Simulation summary

Mg(ClO3)2·6H2O (P21/c) by r2SCAN+rVV10 -> V/N 9.9 Å^3/atom